First-principles data

compound  space group  functional  result
monoclinic MnCmTeO₆  C2/c, #15  HSE  sizes of the largest moments within atomic spheres (Cm) 6.46 μB; sizes of the largest moments within atomic spheres (Mn) 3.35 μB
tetragonal ZrTaSi₂As₂  P4mm, #99  r²SCAN  absorption of a small sphere in water (400 to 700 nm) 7.4 μm²/μm³; absorption of a small sphere in water (700 to 1350 nm) 5.5 μm²/μm³
hexagonal Y₃Rh₉Zn₃Si₂  P6̄2m, #189  r²SCAN  volume 15.6 Å³/atom
trigonal YMgNi₂Ga₂  P3̄m1, #164  r²SCAN  states at the Fermi level 0.62 per eV per atom